- (010)-oriented LaPt surface (Cmcm), Pt termination above La: r²SCAN surface energy 0.9 J/m²
- (101)-oriented Ba2NbO4 surface (I4/mmm), a half-occupied layer of O termination above Ba: r²SCAN surface energy 0.9 J/m²
- (110)-oriented VAu2 surface (Immm), VAu2 termination above VAu2: r²SCAN surface energy 1.2 J/m²
- (101)-oriented Zr4Co4Ge7 surface (I4/mmm), a half-occupied layer of Zr2Ge2 termination above 2 Co: r²SCAN surface energy 1.8 J/m²
- (10-10)-oriented 2H-CuScO2 surface, CuO2 termination above 2 Sc: r²SCAN surface energy 0.9 J/m²
- (110)-oriented MnNbF6 surface (P-1), F termination above 2 F: r²SCAN+U surface energy 0.2 J/m²
- silver subfluoride (Ag2F) (P-3m1), (0001) surface plane, a half-occupied layer of F termination above Ag: r²SCAN surface energy 0.8 J/m²
- (010)-oriented UAu2Al surface (Pnma), a half-occupied layer of UAl termination above Au: r²SCAN surface energy 1.5 J/m²